First-principles data

Calculations on perovskite SrTiO3 with 4 Ti replaced by Sn in a supercell of 8 formula units (one quasi-random cell, stress-free, space group Cc) with HSE06 on r2SCAN+rVV10 geometries (remark: not checked against measurements) yield a computed energy band gap of 4.33 eV. Calculations on polar Pca2₁ HfO2 containing Ca on 3.12% of cation sites together with compensating O-site vacancies on 1.56% of O sites ((001) film, +1% biaxial strain, Hf31CaO63 SQS cell, homogeneous polarization switching via the tetragonal phase) with HSE06 on r2SCAN+rVV10 geometries (remark: the tetragonal structure is no minimum here, so the path may pass by others) yield a computed energy band gap (at the transition state) of 5.68 eV. Calculations on polar orthorhombic (Pca21) Hf0.5Zr0.5O2 with Gd on 6.25% of the cation sites and compensating vacancies on 1.56% of the O sites ((111) film at -1% biaxial strain, one quasi-random Hf15Zr15Gd2O63 cell, uniform polarization reversal through the tetragonal structure) with HSE06 on r2SCAN+rVV10 geometries (remark: the tetragonal structure is distorted; 4f levels left out) yield a computed energy band gap (at the transition state) of 5.27 eV. With HSE06 on r2SCAN+rVV10 geometries, we obtain for zb-GaN:Sc with Sc on 12.5% of cation sites (zero external stress, random alloy modelled by one Ga42Sc6N48 SQS) (remark: this method missed its lab check) a computed energy band gap (counting any defect levels) of 3.39 eV. Calculations on a stack of α-In2Se3 (fourfold side down), α-In2Se3 (fourfold side down) and α-In2Se3 (fourfold side up) (bottom to top) in AbBcA CaAbC BaCcB stacking (bottom-up stacking notation, uppercase anions) with optB86b-vdW (remark: not checked against measurements; rough, as the gap is nearly or fully closed; a negative gap means that bands overlap) yield a computed energy band gap of -0.05 eV. With HSE06 on r2SCAN+rVV10 geometries, we obtain for polar Pca2₁ Hf0.5Zr0.5O2 containing Mg on 6.25% of cation sites together with compensating O-site vacancies on 3.12% of O sites (zero stress, one Hf15Zr15Mg2O62 SQS supercell, coherent switching, oxygen moving across the cation planes, Pbcm pathway) a computed energy band gap (at the transition state) of 4.90 eV. Calculations on t-phase ZrO2 (P42/nmc) doped with 12.5% Al (cation-site basis) and 6.25% F (anion-site basis) (zero external stress, random alloy modelled by one Zr28Al4O60F4 SQS) with hybrid DFT (HSE06) (remark: not checked against measurements; the tetragonal cell is distorted, and is tetragonal only on average) yield a computed energy band gap (counting any defect levels) of 5.76 eV. With HSE06 on r2SCAN+rVV10 geometries, we obtain for Hf-alloyed RP Sr3Ti2O7 (1 Ti → Hf per 2 f.u.) (fully relaxed, space group C2) (remark: not checked against measurements) a computed energy band gap of 3.54 eV.